Calculated properties

Formula, Symmetry, System, Method, Remark, Result
otherwise H-passivated Si(001)-2×1 surface with rebonded SB steps, -, "reaction CH3* + H* → CH4(g) (recombinative desorption) at two neighbouring rebonded atoms at a step's foot (Si-CH3 and Ge-H), 4.73 nm² supercell", r2SCAN+rVV10, "a state with two lone dangling bonds may have a lower, spin-polarized form", zero-point correction to the reaction energy (to the separated products) 0.01 eV
β-Ga2O3, C2/m, "Li on Ga's site next to Si on Ga's site, charge 0, at a 4-fold site of Ga, C1 symmetry, local vibrational mode: the highest of 3, mainly a stretch of O-Si", RPBE at r2SCAN's lattice, "its lab check passed, but had no case like this", harmonic wavenumber 966 cm-1
non-crystalline In-Ga oxide of metal composition In:Ga = 1:5, -, "O atom (neighbours Ga at 1.86 Å (which has 4 O), Ga at 1.93 Å (5 O), In at 2.06 Å (5 O); 3.76 Å from the defect) at an O vacancy (charge 0; the missing O was bonded to 3 Ga; nearest metals Ga at 1.5 Å, Ga at 1.6 Å, Ga at 2.3 Å, In at 3.5 Å and Ga at 3.7 Å), broadened by 1 eV, energy scale aligned to the experimental peak of ZnO", LAK with a full core hole on r2SCAN geometries, not checked against measurements; a learned potential made the glass, peak cross-section of the O K-edge absorption (1st of 2 peaks) 1.30 Mb; peak cross-section of the O K-edge absorption (2nd of 2 peaks) 0.49 Mb
bare (001) surface of monoclinic HfO₂, -, "surface Hf atom (bonded to 4 O, and to 2 O of the adsorbate; 0.8 Å below the adsorbate-free surface's top heavy atom) beside reacted H2O2 (split into HO2 (on Hf) and H (on O)), adsorbed at a surface density of 0.95 × 10¹⁴ per cm²", HSE06 ΔSCF on r2SCAN+rVV10 geometries, "its lab check passed, but had no case like this; the surface is metastable, as it has a lower form; its calibration, in a metal, may not carry over; other products may be lower; less sure for a transition metal in a compound", "core-level Hf 4f7/2 binding energy (from the vacuum level of the adsorbate-free surface, calibrated to one measured line) 21.99 eV"
β-Si3N4(0001) with 6.0 NH2 and 6.0 NH per nm², -, "reaction N-SiMe(NMe2)2* + NH3 → N-SiMe(NH2)(NMe2)* + HNMe2 (co-reactant's ligand exchange; following N-H* + SiMe(NMe2)3 → N-SiMe(NMe2)2* + HNMe2; the grafted Si is bonded to one NH of the surface), 1.50 nm² cell", HSE06-D3(BJ)//r2SCAN+rVV10, -, "calculated gap of the thin slab with its surface states (before the step) 4.23 eV; highest occupied level of the slab (before the step, relative to vacuum) -5.05 eV; lowest unoccupied level of the slab (before the step, relative to vacuum) -0.82 eV; calculated gap of the thin slab with its surface states (at the transition state) 4.22 eV; calculated gap of the thin slab with its surface states (after the step, with any gaseous product gone) 4.26 eV; highest occupied level of the slab (after the step, with any gaseous product gone, relative to vacuum) -5.09 eV"
hafnon (hafnium silicate), -, "Al_Si-N_O complex, charge +3, spin 1/2, about C1 symmetry, nucleus: O with 1 Si at 1.63 Å and 2 Hf at 2.11 to 2.33 Å, 2.85 Å from the atom with the most spin", PBEsol on HSE06 geometries, -, isotropic ¹⁷O hyperfine coupling a -4.26 MHz; axial ¹⁷O hyperfine coupling b (A∥ = a + 2b) -2.09 MHz; quadrupole coupling eQVzz/h of ¹⁷O -2.76 MHz; net spin on the atom (in its Voronoi cell) 0.013 electrons
low-cristobalite SiO₂(101) (single-silanol coverage: 4.9 nm⁻²), -, "band of the Hf-O stretch of OH bonded to Hf (one mode per cell) at the reacting site before the step Hf-O-H* + Ti(OMe)4 → Hf-O-Ti(OMe)3* + MeOH (earlier: HfCl4 binds at O-H and loses Cl as HCl, then H2O replaces the grafted group's Cl with OH, releasing HCl (three times)), 1.6 nm² surface cell", r2SCAN+rVV10, "not checked against measurements; less sure, as it couples to atoms that were held", "infrared intensity (per cell, field normal to the surface) 100 km/mol"
bulk ZnSe (F-43m) in which Cl substitutes for 6.25% of the Se (N_Cl = 1.4×10²¹ cm⁻³), -, "regularly spaced neutral dopants, constrained to the pristine r2SCAN cell, no SO coupling", r²SCAN, not checked against measurements, shift of the valence band edge on doping (aligned at the host's cores) -0.131 eV; spectral weight kept by the valence band edge 93 %; share of the valence band edge on Cl 1.2 %; shift of the conduction band edge on doping (aligned at the host's cores) -0.172 eV; spectral weight kept by the conduction band edge 98 %; share of the conduction band edge on Cl 2.5 %